Crystal & Space group & Case & Theory & Remark & Result \\
\hline
the reaction cod* → cyclo[CH2CH2CHCHCH2CHCHCH]* + H* on Ir(100) & - & cod: 1,5-cyclooctadiene & RPBE//rev-vdW-DF2 & - & energy barrier for the surface reaction from the adsorbed initial state 0.43 eV; apparent activation energy relative to the gas-phase reactant -0.39 eV \\
Sb at the [1-10] Σ19 (116) symmetric tilt grain boundary in bcc Mo & - & solute coverage of one atom per 0.61 nm² & r2SCAN meta-GGA & not checked against measurements & E_seg^FS (substitutional site in bulk Mo → as-cleaved surface site, negative = bound) -2.63 eV \\
the 180° domain wall on (010) in polar orthorhombic (Pca21) Zr0.875Ti0.125O2 & - & with the tetragonal pattern reversed and the polar layers in register, which is locally Pbca, one random arrangement of 168 sites & PBEsol on r²SCAN+rVV10 geometries & not checked against measurements & wall energy 1 mJ/m²; average one-step migration barrier of a flat domain wall, O moving across the cation plane 170 mJ/m² \\
4H-carborundum & - & Ga substituting for Si next to vanadium substituting for Si, Si_h–Si_k site pair, M(q = 0) = 0 μ_B, M(q = -1) = 1 μ_B & HSE06 + one-dimensional multiphonon theory & other routes probably dominate; such values missed their lab check badly, and real capture can be far faster & electron capture cross section by direct multiphonon emission at 300 K for the defect in charge state 0 1.3e-21 cm²; electron capture cross section by direct multiphonon emission at 150 K for the defect in charge state 0 1.3e-21 cm²; electron capture cross section by direct multiphonon emission at 450 K for the defect in charge state 0 2.3e-21 cm²; C_n (300 K, direct multiphonon capture, defect charge q = 0 before capture) 2.7e-14 cm³/s; E_σ for electron capture near 300 K, initial charge state q = 0 0.02 eV; hole capture cross section by direct multiphonon emission at 300 K for the defect in charge state -1 9.6e-20 cm² \\
aqueous-phase scission of the silicon–germanium bond in Si(GeH3)(OH)2-GeH3 (a molecular model for SiGe) by the OH⁻ ion & - & A-type (associative) path, +1 explicit H2O, 1 M etchant & B3LYP-D4/C-PCM & this method missed its lab check; with so few waters the barrier may be far off; ωB97M-V's barriers for Ge and SiGe are far above those from measured etch rates & ΔG at 25 °C from the lower to the upper of the two points defining the ωB97M-V barrier 61.1 kJ/mol \\
HfO2 on InGa3Zn2O8 (both amorphous) & - & added N atom (bonded to 3 Hf at 2.01 to 2.09 Å; 1.0 Å into the amorphous HfO2 from the interface) at an O vacancy with added N (charge -1; 1.0 Å into the amorphous HfO2 from the interface) in a stack & r²SCAN ΔSCF on HSE06 geometries & atoms' shifts narrowly missed their lab check; one small model of the interface & core-level N 1s binding energy (on a scale that puts the mean O 1s line of the amorphous HfO2 at 531 eV, calibrated to one measured line of each element) 396.06 eV \\
an As vacancy with added 2 H near the interface of Al2O3 on Ga-terminated GaAs(001) & - & 1.7 Å into the GaAs from interface 1, the upper cation-terminated (001) face of GaAs against Al2O3 & r2SCAN meta-GGA & one site in one model; this method missed its lab check & O-H bond length, charge state -1 0.976 Å; harmonic-approximation O-H stretch wavenumber ν̃ at q = -1 3460 cm^-1; O-H stretch wavenumber with anharmonic correction, charge -1 3181 cm^-1; harmonic O–²H stretching frequency, charge state -1 2519 cm^-1; O-D local vibrational mode (LVM) frequency with anharmonic correction, charge state -1 2372 cm^-1 \\
an O vacancy with added N near the interface of amorphous HfO2 on amorphous SiO2 & - & 1.2 Å into the amorphous HfO2 from interface 1 & HSE06 hybrid DFT & one site in one model; a nearby site is lower; a lower state of another sort isn't counted; a lower structure may be missing; includes a wider rearrangement of the stack; not checked against measurements & binding energy with respect to atomic N (positive = exothermic binding), q = +2 → +2 2.79 eV \\
amorphous In-Ga-Zn oxide (In:Ga:Zn = 1:4:1) & - & Ga atom (neighbours O at 1.84, 1.88, 1.93, 1.94 and 2.17 Å; nearest metal Zn at 2.90 Å; 2.62 Å from the defect) at interstitial H (charge +1; as a hydroxyl; nearest metals Zn at 2.5 Å, Ga at 2.5 Å, Ga at 2.6 Å, Zn at 2.6 Å and Ga at 2.7 Å) & HSE06 ΔSCF on r²SCAN geometries & not checked against measurements; a learned potential made the glass; without the cell's charged background, about 0.2 eV higher per unit of positive charge & Ga 2p XPS binding energy shift vs. the mean over Ga atoms in the defect-free film 0.23 eV \\
hafnium zirconate (HfZrO4) & #4 & Rh substituting for Zr (RhZr), ordered phase of the alloy & HSE06 hybrid DFT & a charge may not be stable; the carriers may be the host's own & maximum stable charge state 3 e \\
unmodified rhenium (0001) & - & ordered monolayer of the thiol C18H38S (R-SH → RS* + ½ H2, R = octadecyl), 5.08 × 10¹⁴ molecules/cm², 1 per cell & optB88-vdW on rev-vdW-DF2 geometries & not checked against measurements & monolayer formation energy per molecule from the uncoated substrate and the vapor (negative values favorable) -3.81 eV \\
the reaction Co(iPr-dad)2* → Co(iPr-dad)* + iPr-dad* on Si-terminated CoSi2(111) precovered with 6.1 H per nm² & - & 1.49 nm² cell, iPr-dad: 1,4-diisopropyl-1,4-diazabutadiene & r²SCAN+rVV10//rev-vdW-DF2 & the same calculation in rev-vdW-DF2 missed its lab check on clean surfaces' barriers; a structure isn't fully relaxed & energy barrier for the surface reaction from the adsorbed initial state 1.32 eV; transition-state energy relative to that on the clean surface, both referenced to the gas phase 0.99 eV \\